crystal	symmetry	method	volume [Å³/atom]
Ga2 Mg1 Pd4	Cc, monoclinic	r2SCAN meta-GGA	15.3